When the reaction NH2* + H* → NH* + H2(g) (elimination from an adsorbed fragment; the group's H leaves with the other site's H, and its N atom bonds to that site) at two bonded surface atoms (Ga-NH2 and N-H) on otherwise uncovered (10-10) surface of GaN (1.32 nm² cell) is calculated with r2SCAN+rVV10, the new N-N bond length in the product is 1.54 Å. When the etch step (*N)SiF3 + FNO(g) → *N(NO) + SiF4(g) (FNO breaking the last Si-N back bond; once the site has reacted with 2 HF) on amorphous Si3N4 with F and NH surface densities of 4.3 and 4.3 nm⁻², respectively (at the Si that starts bonded to F at 1.57, F at 1.58, F at 1.58 and N at 1.67 Å, whose 1.67 Å bond breaks, 1.16 nm² cell) is calculated with r2SCAN+rVV10 (remark: its edge-sharing tetrahedra may be unusually reactive; one patch of a glass that a learned potential made; one site of one small amorphous model; the surface is metastable, as it has a lower form), the length of the new N-N bond in the product is 1.37 Å.